DFT results

We ran rev-vdW-DF2//r2SCAN+rVV10 on the reaction MoF6 → MoF5* + F* (dissociative adsorption) on bare Ru(0001) (1.01 nm² cell) (remark: not checked against measurements) and found that its ΔE_ads before reaction (negative if bound) is -1.50 eV, its reaction energy ΔE, separated reactants → product is -1.90 eV and its energy of reaction from isolated reactants to product, at the best site identified is -2.09 eV.
We ran ωB97M-V//r2SCAN+rVV10 on the etch step (*CH2)(*O)2SiF + HF(g) → (*O)2SiF2 + *CH3 (HF breaking the Si-C back bond; CH2 in place of one of the site's O neighbours) on hydroxylated (101) surface of α-cristobalite SiO2 with 4.9 single silanol groups nm⁻² (simulation cell with a 1.63 nm² cross-section parallel to the surface) (remark: not checked against measurements) and found that its adsorption energy of the reactant in the initial state, negative when bound is -0.63 eV and its ΔE_rxn (separated reactants → product) is -0.54 eV.
We ran HSE06-D3(BJ)//r2SCAN+rVV10 on the reaction SiF4(g) → SiF3* + F* (dissociative adsorption) at two bonded surface atoms (bare Si and bare Si) on H-terminated Si(110) (except at the reaction site) (calculated in a cell of 1.25 square nanometers) (remark: not checked against measurements) and found that its pre-reaction adsorption energy (negative = energetically favorable) is -0.29 eV and its product energy relative to the isolated reactants is -1.94 eV.
When the etch step *Hf + *OH + HBr(g) → *Hf-Br + H2O(g) (HBr turning OH into H2O) on a-HfO2 with 6.7 OH/nm² (simulation cell with a 1.19 nm² cross-section parallel to the surface) is calculated with r2SCAN+rVV10 (remark: not checked against measurements; one patch of a glass that a learned potential made), the adsorption energy of the reactant in the initial state, negative when bound is -0.54 eV, the ΔE_rxn (separated reactants → separated products) is -0.63 eV, the minimum ΔE_rxn over the sites sampled (separated reactants → separated products) is -0.74 eV, the reaction energy from the separated reactants to the adsorbed products, before desorption is -1.29 eV and the energy of the desorbed gaseous product relative to its adsorbed state is 0.66 eV.
We ran ωB97M-V//r2SCAN+rVV10 on the ligand transfer O* + SF4 → O-SF3* + F*, which hands F to a top Zr atom (originally bonded to 6 O) on clean (-111)-oriented slab of monoclinic ZrO2 (simulation cell with a 1.33 nm² cross-section parallel to the surface) (remark: not checked against measurements) and found that its adsorption energy of the reactant in the initial state, negative when bound is -0.83 eV, its ΔE_rxn (separated reactants → product) is -1.88 eV and its E_rxn at the lowest-energy site found, separated reactants → product is -1.97 eV.
We ran rev-vdW-DF2//r2SCAN+rVV10 on the reaction SiH2Cl2(g) → SiH2Cl* + Cl* (dissociative adsorption) at two neighbouring top atoms (bare Si and bare Si) on otherwise H-covered 4H-SiC(0001) (0.98 nm² cell) (remark: not checked against measurements; its electronic state is in doubt) and found that its ΔE_ads before reaction (negative if bound) is -0.31 eV and its reaction energy ΔE, separated reactants → product is -3.04 eV.
When the reaction GeH4(g) → GeH3* + H* (dissociative adsorption) at neighbouring atoms of two dimers in one row (bare Ge and bare Ge) on clean germanium (001) surface with a 2×1 reconstruction (cell cross-section 2.56 nm² parallel to the surface) is calculated with rev-vdW-DF2//r2SCAN+rVV10 (remark: not checked against measurements), the ΔE_ads before reaction (negative if bound) is -0.31 eV and the reaction energy ΔE, separated reactants → product is -1.12 eV.
We ran rev-vdW-DF2//r2SCAN+rVV10 on the etch step *AlF2 + HCl(g) → *AlF2-Cl + H (on 1 O) (HCl splitting its H-Cl bond) on a-Al2O3 with a surface fluorine concentration of 7.2 at./nm² (site with one Al initially bonded to two F (1.65, 1.72 Å) and two O (1.79, 1.82 Å), cell area 1.11 nm²) (remark: not checked against measurements; one patch of a glass that a learned potential made; one site of one small amorphous model; the surface is metastable, as it has a lower form) and found that its energy of adsorption before reaction (negative = favourable) is -0.64 eV and its ΔE (separated reactants → product) is -0.11 eV.